Simulation summary

- PdTa (P4/nmm, No. 129), +3% (001) biaxial strain: PBEsol atomic volume 16.6 Å3/atom